DFT results

crystal & case & method & remark & base-10 logarithm of the Arrhenius A factor for reaction from the adsorbed precursor state in s⁻¹ at 250 °C & base-10 logarithm of the unimolecular rate constant from the adsorbed state in s⁻¹ at 250 °C \\
\hline
amorphous HfO$_{2}$ film surface with an areal OH density of 6.7/nm² & reaction [C4H9S]* + Hf(NEtMe)4 → NEtMe* + [C4H9S]Hf(NEtMe)3 (Hf(NEtMe)4 = tetrakis(ethylmethylamido)hafnium) at a full inhibitor layer of butanethiol (bound by BuSH + OH* → C4H9S* + H2O; 3.3 per nm²), 1.19 nm² cell, gas at 10 Pa & transition-state theory on r²SCAN+rVV10 & not checked against measurements; from a constrained structure, not a true saddle; one patch of a glass that a learned potential made; with estimated vibrations & 9.4 & -0.3 \\